DFT results

Within SevenNet-l3i5 (machine-learned potential), monoclinic FeBi₂F₈ (space group C2/m, #12) (remark: without LO-TO splitting) is found to have a top optical phonon of 517 cm-1.

orthorhombic Hf₂AlSi₂ (space group Immm, #71) was studied in PET-OMat-S (machine-learned potential) (remark: without LO-TO splitting), where its top optical phonon equals 460 cm-1.

orthorhombic La₃PAs₂ (space group Immm, #71) was studied in SevenNet-l3i5 (machine-learned potential) (remark: without LO-TO splitting), where its top optical phonon equals 201 cm-1.

Within DFT (PBEsol), tetragonal Cs₂NiH₄ (space group I4/mmm, #139) (remark: without LO-TO splitting) is found to have a top optical phonon of 1840 cm-1.

monoclinic CaPS₃ (space group C2/m, #12) was studied in PET-MAD-S 1.6+D3(BJ) (machine-learned potential) (remark: without LO-TO splitting), where its top optical phonon equals 553 cm-1.

monoclinic Fe₃Pt₂Ni (space group C2/m, #12) was studied in EAM (force field) (remark: without LO-TO splitting), where its top optical phonon equals 260 cm-1.

Within DFT (PBEsol), monoclinic LaY₅Bi₆ (space group C2/m, #12) (remark: without LO-TO splitting) is found to have a top optical phonon of 164 cm-1.

Within rVV10, rhombohedral NbSeTe (space group R3m, #160) (remark: without LO-TO splitting) is found to have a top optical phonon of 262 cm-1.

monoclinic Y₆AsSe₅ (space group C2/m, #12) was studied in PET-OMAD-S (machine-learned potential) (remark: without LO-TO splitting), where its top optical phonon equals 219 cm-1.

Within MACE-MPA-0 (machine-learned potential), tetragonal ordered Rb₀.₈K₀.₂I (space group I4/mmm, #139) (remark: without LO-TO splitting) is found to have a top optical phonon of 104 cm-1.

monoclinic Rh₂AsBi (space group P2₁/c, #14) was studied in DFT (PBEsol) (remark: without LO-TO splitting), where its top optical phonon equals 265 cm-1.

V2Pd3 (space group Cmcm) was studied in MACE-MPA-0 (machine-learned potential) (remark: without LO-TO splitting), where its top optical phonon equals 186 cm-1.

orthorhombic MgZrRh (space group Pnma, #62) was studied in DFT (PBEsol) (remark: without LO-TO splitting), where its top optical phonon equals 365 cm-1.

Within PET-MAD-S 1.6+D3(BJ) (machine-learned potential), ThIrBi (space group F-43m) (remark: without LO-TO splitting) is found to have a top optical phonon of 122 cm-1.

tetragonal WRu₂Ga (space group P4/mmm, #123) was studied in DFT (PBEsol) (remark: without LO-TO splitting), where its top optical phonon equals 228 cm-1.

orthorhombic Cu₃BiS₄ (space group Pmn2₁, #31) was studied in DFT (PBEsol) (remark: without LO-TO splitting), where its top optical phonon equals 321 cm-1.